First-principles data

| formula | system | functional | remark | average Bader charge of the cations in cation plane 19 [e] | average Bader charge of the cations in cation plane 20 [e] | average Bader charge of the cations in cation plane 21 [e] | average Bader charge of the cations in cation plane 22 [e] | average Bader charge of the cations in cation plane 23 [e] | average Bader charge of the cations in cation plane 24 [e] |
|---|---|---|---|---|---|---|---|---|---|
| tetragonal (P4mm) PbTiO3(001) sandwiched between RuO2-terminated SrRuO3(001) electrodes under short-circuit conditions | 25 cation planes thick, ending in PbO, cubic perovskite SrRuO3 strained to fit the film, abrupt single-domain model, planes counted from the interface that the polarization points away from | r2SCAN+rVV10 | not checked against measurements | 1.43 | 2.30 | 1.43 | 2.30 | 1.43 | 2.29 |